Calculated properties

Task: estimate the r²SCAN+rVV10 result for one H2 molecule in AlN in non-crystalline form (static, min.-energy site, 1 cell, d(center–nearest atom) = 1.98 Å in pristine glass, min. contact d(H···Al) = 1.95 Å) (remark: a learned potential made the glass; for the intact gas, which may also react with the glass).
Answer: harmonic wavenumber ν̃ of the highest-frequency guest mode in a rigid glass matrix 4010 cm-1, harmonic vibrational frequency of the guest's 2nd highest mode with the glass atoms frozen 1020 cm-1, 3rd highest harmonic eigenfrequency of the guest with the glass immobilised 750 cm-1, 4th highest harmonic frequency of the guest (host atoms fixed) 550 cm-1, 5th highest harmonic frequency of the guest (host atoms fixed) 530 cm-1 and 6th highest harmonic frequency of the guest (host atoms fixed) 350 cm-1

Task: estimate the harmonic transition-state theory on optB88-vdW//rev-vdW-DF2 result for the reaction CHCHCHC* → CHCHC* + CH* on Co/Si-terminated CoSi(100) (remark: the same calculation in rev-vdW-DF2 missed its lab check on barriers).
Answer: log10(k_f/s⁻¹) at 200 °C -1.3, log10(k_f/s⁻¹) at 300 °C 1.3, log10(k_f/s⁻¹) at 400 °C 3.2 and log10(k_rev/s⁻¹) at 300 °C, per site at unit coverages 5.9

Task: estimate the r²SCAN + Boltzmann transport with a constant mean free path result for Nb2Se (C2/m) (r2SCAN structure, axes b < c < a) (remark: this method missed its lab check).
Answer: effective carrier density derived from the magnitude of the averaged Hall coefficient at 295 K 0.995 ×10²² cm⁻³ and ratio of Hall mobility to mean free path (in nm) at 295 K 2.45 cm2/V·s

Task: estimate the HSE06 on r²SCAN geometries result for a Ga atom (bonded to 5 O; 3.80 Å from the defect) at an O vacancy holding one H (charge +1; as H on metal; the missing O was bonded to 2 In and 1 Ga; nearest metals Ga at 1.8 Å, In at 2.2 Å, In at 3.0 Å, Ga at 3.7 Å and Ga at 3.7 Å) in am-InGaZnO4 (remark: such values missed their lab check; a learned potential made the glass).
Answer: nuclear quadrupole coupling constant C_Q of ⁷¹Ga 14.5 MHz

Task: estimate the r²SCAN result for hcp-Ru STGB (10-11)[1-210] with W solute (one solute per 0.66 nm² of boundary area) (remark: only its sign was checked against measurements).
Answer: effect of solute on work of separation, per solute atom, Rice-Wang (positive = cohesion-enhancing, negative = embrittling), ground-state solute site on either fracture surface -0.09 eV and change in ideal work of separation per area, solute in its most stable free-surface site on either side -0.02 J/m²

Task: estimate the transition-state theory on optB88-vdW//r²SCAN+rVV10 result for SiCl4 adsorbed on non-crystalline Si3N4 with 4.3 surface NH2 and 4.3 surface NH per square nanometer (A = 1.16 nm² per cell) (remark: not checked against measurements; includes a surface proton's move; one patch of a glass that a learned potential made; the slab has a lower form).
Answer: k_B T² d ln k_des/dT for molecular desorption at 250 °C 1.02 eV, log10 of the molecular desorption rate constant in s⁻¹ at 150 °C 4.7, log10 of the molecular desorption rate constant in s⁻¹ at 250 °C 7.1, log10 of the molecular desorption rate constant in s⁻¹ at 350 °C 8.6 and log10 of the molecular desorption rate constant in s⁻¹ at 450 °C 9.8

Task: estimate the r²SCAN result for an interstitial O atom (O_i) in Al3Y (P6_3/mmc, #194).
Answer: Ω_rel (supercell size: 288 sites) 2.9 Å3 and minimum interatomic distance between the defect atom and Al 1.83 Å

Q: What does PBEsol on HSE06 geometries give for O-site C (C_O) in monoclinic HfO2 (charge -1, spin 1/2, on the O site with 4 Hf at a mean 2.20 Å, about C1 symmetry, nucleus: Hf with 6 O at 2.05 to 2.29 Å and 1 C at 2.18 Å, 2.18 Å from the atom with the most spin) (remark: this charge is never the stable one; the isotropic part lacks core polarization)?
A: The ¹⁷⁷Hf isotropic hyperfine parameter a_iso is 33.2 MHz and the ¹⁷⁷Hf dipolar HFC A_dip (A∥ = A_iso + 2A_dip) is 5.22 MHz.

Task: estimate the r²SCAN result for rock-salt ScAs (DFT-r2SCAN optimised crystal structure).
Answer: ballistic conductance per unit area across the (001) plane 0.140 ×10¹⁵ S/m², ballistic conductance per unit area across the (110) plane 0.143 ×10¹⁵ S/m² and ballistic conductance per unit area across the (111) plane 0.145 ×10¹⁵ S/m²

Task: estimate the RPBE//rev-vdW-DF2 result for CH3NH(ads) → CH3(ads) + NH(ads) on TaSi2(10-12) with Si termination (remark: the surface itself rearranges).
Answer: E_a from the adsorbed reactant 2.23 eV

Task: estimate the HSE06 band edges on the r²SCAN+rVV10 line-up result for a shorted capacitor of polar (Pca21) Hf0.5Zr0.5O2 (001) between W(110) electrodes (8 cation planes thick, ordered alloy, bcc W strained to fit the film, abrupt single-domain model, polarization counted from cubic fluorite, with 1/2 F added for each outermost cation at its top interface, polarized toward the top interface) (remark: this method missed its lab check).
Answer: conduction-band offset from the electrode Fermi level (P away from the interface) 2.14 eV, electron Schottky barrier height with polarization pointing toward the interface 2.40 eV, hole injection barrier at the electrode from which the polarization points away 3.66 eV and Φ_p (P pointing toward the interface) 3.40 eV

Task: estimate the scalar-relativistic r²SCAN result for the isolated neutral K–Ru diatomic system (lowest electronic state found, unrestricted calculation).
Answer: 2M_S at R = 2.2 Å 3, 2M_S at R = 2.4 Å 3 and 2M_S at R = 2.6 Å 3